Simulation summary

compound  space group  case  theory  result
CHf$_{2}$Si  R$\bar{3}$m, no. 166  -  DFT (PBE)  density 10.55 g/cm³; mean nearest-neighbour distance 2.414 Å; lattice parameter along the a axis 3.297 Å; cell length c 19.92 Å; ⟨d$_{NN}$⟩ (Hf site, 3-fold coordination) 2.285 Å
GeO$_{8}$Si$_{2}$Sn  Pm, no. 6  -  DFT-LDA  heat of formation -2.40 eV/atom
Al$_{3}$N$_{4}$Sc  P$\bar{4}$3m, no. 215  fixed GaAl$_{3}$N$_{4}$ cell  DFT (PBEsol)  mean nearest-neighbour distance 1.894 Å; ⟨d$_{NN}$⟩ (Sc site, 4-fold coordination) 2.008 Å
CoCuNi$_{2}$  P2/m, no. 10  -  EAM (force field)  volume per atom 11.2 Å³/atom